Q: What does DFT-PBEsol give for ScZrRh6 in #123?
A: The enthalpy of formation is -0.64 eV per atom.

Q: What does DFT (LDA) give for LiMgHgAs in #216?
A: The average volume per atom is 18.1 Å³/atom.

Task: estimate the DFT-HSE06 result for K6Zn3O in C2/m.
Answer: computed energy band gap 0.00 eV

Task: estimate the DFT-PBEsol result for La2PtAl3 in #166 (under 2 GPa).
Answer: average volume per atom 20.1 Å³/atom

Task: estimate the PET-OMat-S (machine-learned potential) result for ScIn2N3 in Immm (remark: without LO-TO splitting).
Answer: maximum zone-center phonon frequency (no LO-TO splitting) 496 cm^-1

Q: What does PET-OMat-S (machine-learned potential) give for Li4CuNCl2 in #71?
A: The enthalpy of formation is -1.14 eV per atom.

Task: estimate the DFT-r2SCAN result for CdCu in #187 (constrained to the AuCu lattice).
Answer: mean density of states in a window of roughly ±0.2 eV centred on EF 0.286 states/eV per atom and average Fermi velocity 12.25 10⁵ m/s

Q: What does DFT-PBEsol give for Zr3CoPtNiAl3 in #174?
A: The lowest ω_opt(Γ) (< 0 if imaginary) is 120.0 cm^-1.

Q: What does DFT-PBEsol give for Hf2RhAl3 in #166?
A: The lowest ω_opt(Γ) (< 0 if imaginary) is 107.5 cm^-1, the ρph(300 K) in the ab plane is 47.59 μΩ·cm, the phonon-induced electrical resistivity in the c direction at 300 K is 24.01 μΩ·cm, the λ is 0.418 and the mean free path of electrons at 300 K is 4.425 nm.

Q: What does PBEsol+SOC give for TiMoCu6 in P4/mmm?
A: The computed energy band gap is 0.00 eV.

Q: What does DFT (LDA) give for Au3Cu in Pm-3m (+2% biaxial strain in the (110) plane) (remark: doubtful: the k-mesh, or the interpolation on it, may be too coarse)?
A: The mean density of states in a window of roughly ±0.2 eV centred on EF is 0.311 states/eV per atom and the average Fermi velocity is 8.276 10⁵ m/s.

Q: What does DFT-PBEsol give for ZrTa5Pd2Zn4 in I4/mmm?
A: The mean density of states in a window of roughly ±0.4 eV centred on EF is 0.812 states/eV per atom and the highest Γ-point phonon frequency of the simulation cell is 221.4 cm^-1.

Task: estimate the B3PW91 result for SrMgO2 in P4/nmm.
Answer: computed minimum direct energy gap 5.297 eV

Q: What does r²SCANh+SOC give for AgAlSeS in I212121?
A: The computed energy band gap is 2.72 eV.

Q: What does HISS give for CdHgS2 in #122?
A: The average volume per atom is 25.2 Å³/atom.

Q: What does DFT-HSE06 give for Na2HgTe2 in #139?
A: The energy at which optical absorption first reaches 10 per micrometre is 3.407 eV, the R(589 nm) is 17.43 %, the refractive index at 589 nm is 2.433, the optical constant k at λ = 589 nm is 0.016, the refractive index at 193 nm is 1.586 and the optical constant k at λ = 193 nm is 1.636.

Task: estimate the DFT-PBEsol result for Hf6Nb2MoIn3 in #65.
Answer: mass density 11.75 g/cm³, mean NN distance 2.906 Å, length of lattice vector a 4.900 Å, b 14.68 Å, c-axis length 6.671 Å and average nearest-neighbor distance at the 8-coordinate Mo site 2.864 Å

Q: What does DFT-r2SCAN give for CaMg2H6 in #123?
A: The length of lattice vector a is 3.683 Å, the c-axis length is 7.787 Å, the mass density is 1.489 g/cm³, the mean NN distance is 1.953 Å, the minimum distance from H to its nearest neighbors is 1.804 Å and the maximum first-shell H–neighbour separation r_max is 2.089 Å.

Q: What does DFT-PBEsol give for HgPbF6 in #148 (remark: doubtful)?
A: The relative permittivity εr (electronic contribution, averaged over directions) is 3.208 and the long-wavelength index of refraction (isotropic average) is 1.791.

Task: estimate the bond-order (force field) result for Cd6Te5Se in Cm (+0.75% biaxial strain in the (010) plane).
Answer: average volume per atom 33.2 Å³/atom

Q: What does DFT-r2SCAN give for Li7O2Cl3 in #139 (under 6 GPa)?
A: The static dielectric constant is 11.9.

Task: estimate the PET-OMat-S (machine-learned potential) result for LiScSn2O6 in #146 (-1.2% axial strain in the [0001] direction) (remark: without LO-TO splitting).
Answer: maximum zone-center phonon frequency (no LO-TO splitting) 651 cm^-1

Q: What does SevenNet-l3i5 (machine-learned potential) give for BaHOBr in #186 (constrained to the SrHOBr lattice) (remark: without LO-TO splitting)?
A: The maximum zone-center phonon frequency (no LO-TO splitting) is 3691 cm^-1.

Q: What does optPBE-vdW give for CaLaYAg in #99?
A: The mean density of states in a window of roughly ±0.2 eV centred on EF is 1.359 states/eV per atom.